Formula; Symmetry; Functional; Remark; Formation energy [eV per atom]
NbTaHf; Imma, no. 74; PBEsol; -; 0.07
Mg6S2Te3Se; P1, no. 1; LDA; -; -1.12
Al4InP3N2; R3m, no. 160; HSE06; doubtful: it includes the strain energy of another functional's geometry; -0.45
ordered In0.5Al0.5GaO3; Cm, no. 8; LDA; doubtful: it includes the strain energy of another functional's geometry; -2.32